First-principles data

## TaCo2 (Fd-3m), 3 GPa
HISS results
calculated band gap E_g: 0.00 eV

## AuRhO2 (R-3m), [1-100]–[0001] shear strain: +5.4%
SCAN0 results
calculated band gap E_g: 2.55 eV

## Ge3Sn5 (Fmm2)
r2SCAN meta-GGA results
calculated band gap E_g: 0.00 eV

## CsRbCa2As2 (P4mm)
DD-r2SCANH results
calculated band gap E_g: 2.46 eV

## PtSi2O4 (P2_1/c), [100] axis strained by -3%, remaining dimensions unchanged
HSE06 hybrid DFT results
calculated band gap E_g: 2.11 eV

## Ba4PtSeI2 (P2/m), on the lattice of Ba4PtSI2
HSE06 hybrid DFT results
calculated band gap E_g: 0.00 eV

## Ta2Ni (I4/mmm), lattice parameters set to Ta2Pt values
HSE06 hybrid DFT results
calculated band gap E_g: 0.00 eV
observed: unstrained Ta2Ni (C16, I4/mcm): band gap 0 eV (a metal, no gap)

## C4Cl3CoO4Si (R3)
DD-RSH-CAM results
calculated band gap E_g: 7.61 eV

## VAlO3 (P6_3/mmc)
HSE06 hybrid DFT results
calculated band gap E_g: 2.89 eV

## LiAgB2S4 (I-4), +3.38% shear strain between [110] and [001]
HSE06 hybrid DFT results
calculated band gap E_g: 3.05 eV

## C5H4N2O2 (P2_1/m)
DFT-LDA results
calculated band gap E_g: 2.68 eV

## WCl3Br (C2/m)
PBE0 results
calculated band gap E_g: 1.81 eV

## Ca3Ni8Cd (R3m), 5 GPa
r2SCAN meta-GGA results
calculated band gap E_g: 0.00 eV

## LaLuSc2Se6 (P3m1), -4.5% uniaxial strain along [1-100], other dimensions held
DFT (PBEsol) results
calculated band gap E_g: 0.62 eV

## CaNiCoC2 (I-4m2)
DFT (PBEsol) results
calculated band gap E_g: 0.00 eV

## Te3As4 (R-3m), -2.4% biaxial strain in the (0001) plane
HSE06+D3(BJ) results
calculated band gap E_g: 0.00 eV

## TiHf2VO8 (C222), (100)-plane biaxial strain: -2%
HSE06 hybrid DFT results
remark: doubtful: the cells may be in different spin or electronic states, so their differences needn't come from the stated change
calculated band gap E_g: 1.81 eV

## TlNiAlF6 (P312), (0001)-plane biaxial strain: +1.2%
evGW@r2SCAN results
remark: doubtful: the step to a band edge, which was taken from another method's bands, may not hold here
calculated band gap E_g: 9.41 eV

## TaMoN (P4/nmm), -2% [001] uniaxial strain
vdW-DF3-opt2 results
calculated band gap E_g: 0.00 eV

## InAl5As4Sb2 (P3m1)
HSE06 hybrid DFT results
calculated band gap E_g: 0.27 eV

## Pt2NiSi3 (R3m), -1% biaxial strain in the (11-20) plane
HISS results
calculated band gap E_g: 0.00 eV

## Co2Cu5Ni5 (C2/m), +1.5% biaxial strain parallel to (001), zero out-of-plane strain
HSE06 hybrid DFT results
calculated band gap E_g: 0.00 eV

## HfZr2CrC4 (P-1), C2/m order
PBEsol+DMFT results
calculated band gap E_g: 0.00 eV

## K2I3Br (C2/m)
DD-RSH-CAM results
calculated band gap E_g: 4.19 eV